When monoclinic Sc₂TiS₄ (No. 12) is calculated with r2SCAN meta-GGA, the mean atoms-in-molecules (AIM) charge on Sc is 1.82 e, the mean atoms-in-molecules (AIM) charge on Ti is 1.55 e and the mean atoms-in-molecules (AIM) charge on S is -1.30 e.
When monoclinic GdICl₂ (No. 12) is calculated with r2SCAN+rVV10, the heat of formation is -2.3 eV per atom.
We ran HSE06 hybrid DFT on RbRuTeO6 (P312) and found that its computed minimum vertical gap between the valence and conduction bands is 2.39 eV.
When triclinic K₉Sm₃Si₁₂O₃₂F₂ (No. 2) is calculated with r2SCAN meta-GGA, the Vzz(F) is 0.59 ×10²¹ V/m² and the fluorine electric field gradient (EFG) asymmetry parameter is 0.81.
When orthorhombic SbP₃O₉ (No. 20) is calculated with r2SCAN meta-GGA, the conduction-band effective mass is 1.30 m₀.
When rhombohedral EuAl₂O(BO₃)₂ (No. 155) is calculated with r2SCAN meta-GGA, the Vzz(Eu) is -13.5 ×10²¹ V/m², the europium electric field gradient (EFG) asymmetry parameter is 0.00, the absolute value of eQV_zz/h at the europium nucleus is 294 MHz, the position of the highest-frequency peak in the europium NQR spectrum is 88.1 MHz, the Vzz(Al) is -3.03 ×10²¹ V/m² and the aluminum electric field gradient (EFG) asymmetry parameter is 0.00.
We ran r2SCAN meta-GGA on PtAuF6 (P-1) and found that its absolute value of the spin moment μS at the Au site (SOC included) is 0.53 Bohr magnetons and its total spin moment M_spin with spin–orbit coupling (SOC) is 0.94 μB per formula unit.
When orthorhombic CaScGa (No. 62) is calculated with r2SCAN meta-GGA, the heat of formation is -0.5 eV per atom.